r²SCAN+rVV10 gives a CuInP$_2$S$_6$-type CuGaP$_2$Se$_6$ monolayer (nonpolar reference, at the polar phase's lattice) (remark: not checked against measurements) a total energy minus that of the polar form of 89.49 meV per 10-atom cell.

DFT-r2SCAN predicts that a CuInP$_2$S$_6$-type AgBiP$_2$Se$_6$ monolayer (with no polar displacement, on its own relaxed lattice) (remark: not checked against measurements; it has no polar well) has a total energy minus that of the polar form of 0.01 meV per 10-atom cell.

DFT (LDA) gives a CuInP$_2$S$_6$-type CuSbP$_2$S$_6$ monolayer (in a form with the mobile ion in the middle plane, moved towards the phosphorus, on the polar form's lattice) (remark: not checked against measurements) a total energy minus that of the polar form of 177.42 meV per 10-atom cell.

DFT-PBEsol gives a CuInP2S6-type AgLaP2S6 monolayer (PE phase, fixed FE cell) (remark: not checked against measurements) a total energy minus that of the polar form of 190.22 meV per 10-atom cell.